Crystal & Symmetry & Case & Functional & Remark & Result \\
\hline
4H-SiC & - & F replacing C (FC), 4H phase, F displaced from the C h site on relaxation, -1 charge state, 1×10²⁰ defects per cm³, without scattering by free carriers, isotropic average & r²SCAN + T-matrix and Boltzmann transport & this method missed its lab check on dopants that give free carriers; the defect's scattering is probably a little low & lattice thermal conductivity κL at 300 K for a boundary mean free path of 20 nm 22.6 W m⁻¹ K⁻¹; lattice thermal conductivity κL at 300 K for a boundary mean free path of 100 nm 43.4 W m⁻¹ K⁻¹; lattice thermal conductivity κL at 300 K for a boundary mean free path of 1000 nm 73.2 W m⁻¹ K⁻¹ \\
clean (-111) surface of monoclinic HfO2 & - & ordered monolayer of the thiol C12H23F3S (R-SH → RS* + H*, R = 12,12,12-trifluorododecyl, H* on a surface anion) & rev-vdW-DF2 & not checked against measurements; a small difference, which magnifies errors; at one density or more, protons moved, so the layer isn't quite the equation's product & ΔE_rxn per additional molecule for a coverage change from 2.29 to 4.58 nm⁻² (exothermic if negative) -1.2 eV \\
surface decomposition of SiCl2* to SiCl* + Cl* on the Si termination of TaSi2(10-12) & - & - & r²SCAN+rVV10//rev-vdW-DF2 & not checked against measurements & ΔEr (each adsorbed species calculated separately) -0.83 eV \\
monoclinic HfZrO4 & Pc & Cu replacing Hf (CuHf), polar orthorhombic phase, Hf and Zr in alternate (001) planes, charge +1, spin 2, about C1 symmetry, nucleus: O with 2 Zr at 2.11 to 2.23 Å, 1 Hf at 2.21 Å and 1 Cu at 2.22 Å, 2.22 Å from the atom with the most spin & HSE06 & this charge is never the stable one; a lower, rearranged state exists & oxygen-17 hyperfine interaction tensor eigenvalue closest to zero -2.48 MHz; ¹⁷O principal hyperfine coupling constant (middle by magnitude) -2.86 MHz; ¹⁷O principal hyperfine coupling constant (largest in magnitude) -13.6 MHz; A_iso^core(¹⁷O) 3.15 MHz \\
SiCl3CH2CHCH2* → CH2CHCH2* + SiCl3* reaction on silicon-terminated PtSi(011) (axes b < a < c) & - & - & rev-vdW-DF2 & this method missed its lab check; a lower path, on which other bonds change too, may exist & activation energy from the adsorbed reactant 1.51 eV; transition-state energy relative to the gas-phase reactant -0.28 eV \\
gas-phase reaction Ge(SiMe3)Cl3 → GeCl3 + SiMe3 & - & - & r²SCAN-D4//PBE0-D3(BJ) & - & BDE at 298 K 306.2 kJ mol⁻¹ \\
reaction Ru(CH2CHCHCH2)(PhEt)(g) + 12 NH3(g) → Ru(s) + 12 HCN(g) + 20 H2(g) & - & PhEt: ethylbenzene & r²SCAN+rVV10//rev-vdW-DF2 & this method missed its lab check, putting depositions too far uphill & reaction energy (electronic) 28.42 eV; reaction Gibbs energy at 200 °C with all gaseous species at partial pressures of 1 bar 11.63 eV; reaction Gibbs energy at 300 °C with all gaseous species at partial pressures of 1 bar 9.09 eV; reaction Gibbs energy at 400 °C with all gaseous species at partial pressures of 1 bar 6.50 eV \\
α-cristobalite SiO2(101) with 4.9 F per nm² & - & etch step (*O)3SiF + CF4(g) → (*O)2SiF2 + *OCF3 (CF4 breaking the Si-O back bond), 1.63 nm² cell & r²SCAN+rVV10 & - & dipole change Δμ per cell along the outward surface normal (adsorbed-product state minus starting surface) -0.04 e Å \\
gaseous Ni(tfac)2 & - & tfac: trifluoroacetylacetonato & ωB97M(2)//PBE0-D3(BJ) & a ground state's spin is unsure & E(S = 1) − E(S = 0) 40.4 kJ mol⁻¹ \\
monoclinic Ca2Pt2Ge & C2/c & relaxed using the r2SCAN functional, b the shortest axis and a the longest & r²SCAN with spin–orbit coupling + Boltzmann transport with a constant mean free path & not checked against measurements & Δρ⊥/ρ0 (orbital, averaged over three axes, Bλ = 100 T·nm) 1.7 %; Δρ⊥/ρ0 (orbital, averaged over three axes, Bλ = 1000 T·nm) 56 %; three-axis-averaged longitudinal orbital magnetoresistance at Bλ = 100 T·nm 1.1 %; three-axis-averaged longitudinal orbital magnetoresistance at Bλ = 1000 T·nm 34 % \\
fragmentation of gaseous Co(CO) into Co⁻ and CO upon electron attachment & - & - & CCSD(T)//ωB97X-D3(BJ) & not checked against measurements & 0 K thermochemical threshold energy 0.26 eV \\
Cl on O's site in amorphous Ga-Zn oxide (Ga:Zn = 2:1) & - & at an O site originally bonded to Ga at 1.84 Å, Ga at 1.88 Å, Zn at 1.96 Å & HSE06 (relaxed in HSE06) & a learned potential made the glass; not checked against measurements; one site in one model; includes a lasting rearrangement of the glass & transition level ε(+/-) measured down from the CBM -0.24 eV \\
gas-phase reaction MoOF4 + Si(OCH3)(OSiH3)3 → MoO(CH3O)F3 + SiF(OSiH3)3 & - & second reactant: a molecular model of a methoxy group; surface modeled: silica & transition-state theory with Eckart tunneling on PBE0-D3(BJ)//ωB97X-D3(BJ) & not checked against measurements; overstated, as the saddle lies below the reactants & base-10 logarithm of the limiting high-pressure rate constant k∞ in cm³ molecule⁻¹ s⁻¹ at 100 °C -18.8; base-10 logarithm of the limiting high-pressure rate constant k∞ in cm³ molecule⁻¹ s⁻¹ at 200 °C -18.4; base-10 logarithm of the limiting high-pressure rate constant k∞ in cm³ molecule⁻¹ s⁻¹ at 300 °C -18.1; base-10 logarithm of the limiting high-pressure rate constant k∞ in cm³ molecule⁻¹ s⁻¹ at 400 °C -17.9 \\
a-Si3N4 with an areal density of 4.3 per nm² for NH2 and 4.3 per nm² for NH & - & reaction N-H* + Ru(cymene)(chd) → N-Ru(chd)(cymene·H)* (Ru(cymene)(chd) = (1,3-cyclohexadiene)(p-cymene)ruthenium), 1.16 nm² supercell & HSE06-D3(BJ)//r²SCAN+rVV10 & r2SCAN+rVV10 missed its lab check on barriers; a lower path may exist; crowded by its periodic images; its edge-sharing tetrahedra may be unusually reactive; one patch of a glass that a learned potential made; the saddle may be that of another motion; the slab has a lower form & activation energy from the adsorbed state 1.85 eV; transition-state energy referenced to the reactants at infinite separation 0.68 eV \\
amorphous HfO2 on amorphous In2O3 & - & O atom (bonded to 1 H at 0.99 Å and 2 Hf at 2.06 to 2.12 Å; bonded to the added H; 1.7 Å into the amorphous HfO2 from the interface) at an O vacancy with added 2 H (charge +4; 0.3 Å into the amorphous In2O3 from the interface) in a stack & PBEsol ΔSCF on HSE06 geometries & atoms' shifts narrowly missed their lab check; one small model of the interface; includes a wider rearrangement of the stack; atoms move off their sites; the passivant doesn't stay bonded at the defect & ΔBE (O 1s, same atom, with defect minus without) 2.14 eV; contribution of initial-state effects to the oxygen 1s XPS shift compared with the same atom without the defect 1.40 eV; O 1s ΔBE, final-state part (with defect minus without, same atom) 0.74 eV \\
the reaction Al(CH3CH(CH2)CH3)2Br* → Al(CH3CH(CH2)CH3)2* + Br* on Al-terminated Al3Ti(110) & - & - & optB88-vdW//rev-vdW-DF2 & the same calculation in rev-vdW-DF2 missed its lab check & activation energy from the adsorbed reactant 0.06 eV; transition-state energy relative to the gas-phase reactant -1.38 eV \\